DFT results

Crystal  Symmetry  System  Method  Average oxygen 1s XPS binding energy (initial-state estimate) [eV]  Span of 1s core-level energies over all oxygen sites without final-state effects [eV]
lanthanum neodymium oxide (La₅Nd₃O₁₂)  #156  element: O  r2SCAN, initial state alone  526.04  0.18